Within r²SCAN+rVV10, a gain peak (mostly the N-H stretch of hydrogen-bonded NH bonded to three Al) in the infrared difference spectrum (after less before, reacting groups only, field normal to the surface, 20 cm-1 line width) of the step N-H* + Hf(NEtMe)4 → N-Hf(NEtMe)3* + HNEtMe on AlN(101̄0) with all Al on-top sites singly occupied by NH₂ and all N on-top sites by H (0.9 nm² cell) (remark: not checked against measurements; noisy force constants; the product may have lower forms) is found to have a ΔIIR gained per cell (equal-height single line) of 21 km/mol. A Ga atom (bonded to 4 O; 2.77 Å from the defect) at an O vacancy holding one H (charge -1; as H on metal; the missing O was bonded to 2 Ga and 1 Zn; nearest metals Ga at 1.8 Å, Zn at 2.0 Å, Ga at 2.8 Å, Zn at 3.1 Å and Zn at 3.6 Å) in amorphous InGaZnO4 of low density (5.24 g/cm³) was studied in HSE06 on r²SCAN geometries (remark: such values missed their lab check; a learned potential made the glass; it may ionize in a larger cell; metals trap two of the electrons, and in HSE06 such forms are almost never as stable as charge +1), where its gallium-71 quadrupolar coupling C_Q equals 32.0 MHz.